1. Rb3PbCr2Cl9 [C2, #5]: r²SCAN+U+rVV10 hole mass (along b) 1.3 m_e, hole mass (at 8° from the normal to the ab plane) 1.4 m_e, hole mass (at 8° from a) 3.0 m_e
2. C9H10BrNO [Cc]: r²SCAN+rVV10 hole mass (at 3° from a) 2.5 m_e, hole mass (at 3° from the normal to the ab plane) 22 m_e, hole mass (along b) 44 m_e
3. C8H32Mg2N2O24 [P-1, #2]: r²SCAN+rVV10 hole mass (at 2° from a) 9.2 m_e, hole mass (at 12° from b) 32 m_e
4. PbNdInCl6 [P-31c, #163]: r²SCAN+rVV10 hole mass (in the ab plane) 1.5 m_e, hole mass (along c) 26 m_e